HSE06, on the structure from r2SCAN+rVV10, of the electrons alone, at long wavelengths predicts that ordered Sn₂SiTe₀.₂₅Se₁.₂₅S₂.₅ [P1, triclinic] has a Δn (HSE06) of 0.174 and a refractive index n (HSE06) of 2.822. HSE06, on the structure from r2SCAN, of the electrons alone, at long wavelengths predicts that GdNb₃O₆ [P6₃22, hexagonal] has a Δn (HSE06) of 1.115 and a refractive index n (HSE06) of 2.847. HSE06, on the structure from r2SCAN, of the electrons alone, at long wavelengths predicts that ZrCuPS [P3m1, trigonal] has a Δn (HSE06) of 0.589 and a refractive index n (HSE06) of 3.796. HSE06, on the structure from r2SCAN, of the electrons alone, at long wavelengths gives La2Ti4O11 [P31c] a Δn (HSE06) of 0.067 and a refractive index n (HSE06) of 2.360.